{"formula": "amorphous Si₀.₅₃Mg₀.₃₉B₀.₀₈OxNy (N/(N+O) = 0.15)", "xc": "r2SCAN with HSE06's shift", "remark": "a learned potential made the glass", "calculated Tauc gap [eV]": 5.88, "refractive index at 633 nm": 1.638}
{"formula": "amorphous Hf₀.₅₄Y₀.₃₆Sr₀.₁O₁.₇₂", "xc": "r2SCAN with HSE06's shift", "remark": "a learned potential made the glass", "calculated Tauc gap [eV]": 5.45, "refractive index at 633 nm": 2.009}
{"formula": "amorphous La₀.₄₂Ta₀.₃₁Hf₀.₂₇O₁.₉₄₅", "xc": "r2SCAN", "remark": "a learned potential made the glass", "static dielectric constant": 20.6}
{"formula": "amorphous Ge21Sb6Se73", "xc": "r2SCAN with HSE06's shift", "remark": "a learned potential made the glass; this method failed a lab check: Tauc gap, between like materials", "calculated Tauc gap [eV]": 1.59}
{"formula": "amorphous B₀.₆₆P₀.₁₉Si₀.₁₅O₁.₇₆₅", "xc": "r2SCAN+rVV10", "remark": "a learned potential made the glass", "density [g/cm³]": 2.106, "Young's modulus [GPa]": 39.7, "mean coordination of the cations": 3.42, "mean bond length [Å]": 1.453, "formation energy [eV/atom]": -2.53}
{"formula": "amorphous C82Si18 at 2.303 g/cm³", "xc": "r2SCAN+rVV10", "remark": "a learned potential made the glass", "Young's modulus [GPa]": 216, "mean coordination": 3.30, "mean bond length [Å]": 1.638, "formation energy [eV/atom]": 0.565, "pressure [GPa]": -2.2}
{"formula": "amorphous Si48Se29Te23", "xc": "r2SCAN with HSE06's shift", "remark": "a learned potential made the glass", "refractive index at 1550 nm": 2.657}
{"formula": "a-SnO2-Ga2O3 (molar ratio 82.4:17.6)", "xc": "r2SCAN+rVV10", "remark": "a learned potential made the glass", "density [g/cm³]": 6.225, "Young's modulus [GPa]": 119, "mean coordination of the cations": 5.52, "mean bond length [Å]": 2.024, "formation energy [eV/atom]": -1.80}
{"formula": "amorphous Si₀.₅₈Na₀.₂₉Mg₀.₁₃O₁.₄₃₅", "xc": "r2SCAN", "remark": "a learned potential made the glass", "static dielectric constant": 5.88}
{"formula": "amorphous Si₀.₆₆Sr₀.₂₄Al₀.₁O₁.₇₁", "xc": "r2SCAN+rVV10", "remark": "a learned potential made the glass", "density [g/cm³]": 2.958, "Young's modulus [GPa]": 62.7, "mean coordination of the cations": 4.69, "mean bond length [Å]": 1.980, "formation energy [eV/atom]": -3.11}
{"formula": "amorphous Ge27Te73", "xc": "r2SCAN with HSE06's shift", "remark": "a learned potential made the glass; this method failed a lab check: Tauc gap, between like materials", "calculated Tauc gap [eV]": 0.617}
{"formula": "amorphous Sb32Ge10Se58", "xc": "r2SCAN with HSE06's shift", "remark": "a learned potential made the glass; this method failed a lab check: Tauc gap, between like materials", "calculated Tauc gap [eV]": 1.33}
{"formula": "amorphous As₂₇Ge₃₁Se₁₃.₉Te₂₈.₁", "xc": "HSE06", "remark": "a learned potential made the glass", "calculated gap without tail states [eV]": 1.47}
{"formula": "amorphous Si₀.₇Al₀.₃OxNy (N/(N+O) = 0.63)", "xc": "r2SCAN with HSE06's shift", "remark": "a learned potential made the glass", "calculated Tauc gap [eV]": 5.07, "refractive index at 633 nm": 1.899}
{"formula": "amorphous Sn₀.₅₁Zn₀.₂₅In₀.₂₄O₁.₆₃", "xc": "r2SCAN+rVV10", "remark": "a learned potential made the glass", "density [g/cm³]": 6.535, "Young's modulus [GPa]": 120, "mean coordination of the cations": 5.49, "mean bond length [Å]": 2.078, "formation energy [eV/atom]": -1.73}
{"formula": "amorphous As₁₀Se₄₀Si₅Te₄₅", "xc": "HSE06", "remark": "a learned potential made the glass", "calculated gap without tail states [eV]": 1.61}
{"formula": "amorphous Hf56Si27Al17 oxynitride with 6% N", "xc": "r2SCAN with HSE06's shift", "remark": "a learned potential made the glass", "calculated Tauc gap [eV]": 5.11, "refractive index at 633 nm": 1.920}
{"formula": "amorphous Ge₃₇Se₂₁Sn₁₃Te₂₉", "xc": "r2SCAN with HSE06's shift", "remark": "a learned potential made the glass", "refractive index at 1550 nm": 4.448}
{"formula": "amorphous Zn₀.₄₂In₀.₃₅Sn₀.₂₃O₁.₄₀₅", "xc": "r2SCAN with HSE06's shift", "remark": "a learned potential made the glass", "refractive index at 633 nm": 2.122}
{"formula": "amorphous Si₀.₉₂Ti₀.₀₈OxNy (N/(N+O) = 0.39)", "xc": "r2SCAN", "remark": "a learned potential made the glass", "formation energy [eV/atom]": -2.086}
{"formula": "amorphous Ge₀.₅₃Zr₀.₄₇O₂", "xc": "r2SCAN with HSE06's shift", "remark": "a learned potential made the glass", "calculated Tauc gap [eV]": 5.15, "refractive index at 633 nm": 1.924}
{"formula": "amorphous As₃₃Ge₆Se₆₁", "xc": "r2SCAN with HSE06's shift", "remark": "a learned potential made the glass", "refractive index at 1550 nm": 2.733}
{"formula": "amorphous Sn₀.₆₇Si₀.₂₅W₀.₀₈O₂.₀₈", "xc": "r2SCAN+rVV10", "remark": "a learned potential made the glass", "density [g/cm³]": 5.482, "Young's modulus [GPa]": 95.9, "mean coordination of the cations": 5.25, "mean bond length [Å]": 1.957, "formation energy [eV/atom]": -2.03}
{"formula": "amorphous As₁₆Se₈₄", "xc": "r2SCAN+rVV10", "remark": "a learned potential made the glass", "density [g/cm³]": 4.294, "Young's modulus [GPa]": 13.5, "mean coordination": 2.15, "mean bond length [Å]": 2.389}
{"formula": "amorphous Sn₀.₆₃Al₀.₂₇In₀.₁O₁.₈₁₅", "xc": "r2SCAN", "remark": "a learned potential made the glass", "static dielectric constant": 12.9}
{"formula": "amorphous Ge₂₆S₁₉Sb₁₂Se₄₃", "xc": "r2SCAN+rVV10", "remark": "a learned potential made the glass", "density [g/cm³]": 4.221, "Young's modulus [GPa]": 19.3, "mean coordination": 2.67, "mean bond length [Å]": 2.419, "formation energy [eV/atom]": -0.215}
{"formula": "amorphous As₁₀Ge₂₄Se₈Te₅₈", "xc": "r2SCAN with HSE06's shift", "remark": "a learned potential made the glass", "refractive index at 1550 nm": 4.157}
{"formula": "amorphous La₀.₅₄Zr₀.₃₉Si₀.₀₇OxNy (N/(N+O) = 0.45)", "xc": "r2SCAN+rVV10", "remark": "a learned potential made the glass", "density [g/cm³]": 5.724, "Young's modulus [GPa]": 90.0, "mean coordination of the cations": 5.72, "mean bond length [Å]": 2.329, "formation energy [eV/atom]": -2.67}
{"formula": "amorphous Si₀.₆₅B₀.₃₅OxNy (N/(N+O) = 0.55)", "xc": "r2SCAN", "remark": "a learned potential made the glass", "static dielectric constant": 5.71}
{"formula": "amorphous Ga₀.₄₄Zn₀.₃₅Ge₀.₂₁O₁.₄₃", "xc": "r2SCAN with HSE06's shift", "remark": "a learned potential made the glass", "refractive index at 633 nm": 1.893}
{"formula": "amorphous Y₀.₅₆Zr₀.₃₉Nb₀.₀₅O₁.₇₄₅", "xc": "r2SCAN+rVV10", "remark": "a learned potential made the glass", "density [g/cm³]": 5.277, "Young's modulus [GPa]": 119, "mean coordination of the cations": 6.39, "mean bond length [Å]": 2.216, "formation energy [eV/atom]": -3.73}
{"formula": "amorphous Al₀.₃₈Y₀.₃₅La₀.₁₈Si₀.₀₉O₁.₅₄₅", "xc": "a learned potential", "density [g/cm³]": 4.474, "number density [atoms/nm³]": 73.22, "mean coordination of the cations": 5.555}